Calculated properties

Q: What does GW (G₀W₀@r2SCAN) give for Rb2PtC2 in P-3m1, No. 164 (start: r²SCAN)?
A: The computed band gap is 2.14 eV.